Calculated properties

crystal	space group	system	functional	electron work function [eV]
CaIrIn₂Ga₂	Pmma, #51	(100) facet, outermost layer half a plane of In, subsurface Ga	DFT (r2SCAN)	4.1
SrLa₃Te₄	Cmmm, #65	(110) facet, outermost layer half a plane of SrLa, subsurface 2 Te	r2SCAN+rVV10	3.0